Simulation summary

Task: estimate the GGA-PBEsol result for a (11-20) slab of SrIn<sub>2</sub>N<sub>2</sub> (strontium indium nitride) (space group P6<sub>3</sub>/mmc) (film thickness 3.5 Å).
Answer: EA 2.36 eV

Q: What does vdW-DF2 give for a (1 1 0) slab of Ca<sub>2</sub>Ti<sub>2</sub>SnO<sub>8</sub> (calcium titanium tin oxide) (space group C2/m) (film thickness 10.5 Å)?
A: The EA is 3.60 eV.

Task: estimate the SCAN result for the (100) surface of Pb2SnSSe2 (space group Imm2) (4.2 Å film).
Answer: EA 3.30 eV

Task: estimate the DFT-LDA result for a (0 1 0) slab of Rb<sub>2</sub>Pd<sub>3</sub>S<sub>4</sub> (rubidium palladium sulfide) (space group Fddd) (film thickness 5.4 Å).
Answer: EA 3.59 eV

Q: What does r2SCAN+D3(BJ)-ATM+SOC give for a hexagonal lanthanum oxide(10-11) slab (film thickness 11.8 Å)?
A: The EA is 0.84 eV.
When La2O3 (P-3m1) is measured, the electron affinity is 1.9 eV.

Q: What does mBEEF give for an isolated sheet of InBiS (indium bismuth sulfide)?
A: The EA is 3.60 eV.

Task: estimate the HSEsol result for a neutral Cd vacancy in a sheet of CdMn2Br6 (36-atom cell).
Answer: EA 6.89 eV

Task: estimate the HISS result for Au substituting for Cu in a sheet of Cu2CrS4 (1 in 8).
Answer: EA 4.70 eV

Q: What does HSE give for an Ag<sub>2</sub>CdSiTe<sub>4</sub>(1 0 0) slab (space group I-42m) (film thickness 6.3 Å)?
A: The EA is 3.37 eV.

Q: What does r2SCAN+rVV10 give for an isolated sheet of thallium(I) oxide (space group R-3m) (4 ML)?
A: The EA is 3.85 eV.

Q: What does HSE give for an Al<sub>4</sub>As<sub>2</sub>GaP<sub>3</sub>(0 1 0) slab (space group Cm) (film thickness 7.8 Å)?
A: The EA is 4.01 eV.

Task: estimate the r²SCAN result for the (100) surface of Cs2CuMnCl6 (space group I4/mmm) (10.8 Å film).
Answer: EA 5.74 eV

Task: estimate the HISS result for the (010) facet of MnSbSe2Br (space group Pnma, No. 62) (7.9 Å film) (remark: not the ground state).
Answer: EA 3.84 eV

Task: estimate the TASK result for a (1 0 0) slab of SrAl<sub>2</sub>Te<sub>4</sub> (strontium aluminum telluride) (space group I422) (film thickness 16.4 Å).
Answer: EA 2.81 eV

Task: estimate the HSE result for the (100) surface of Fr4OCl2 (space group I4/mmm) (8.7 Å film).
Answer: EA 1.56 eV

Q: What does r2SCAN+SOC give for a (11-20) slab of MgHfAs<sub>2</sub> (magnesium hafnium arsenide) (space group R3m) (film thickness 5.7 Å)?
A: The EA is 4.50 eV.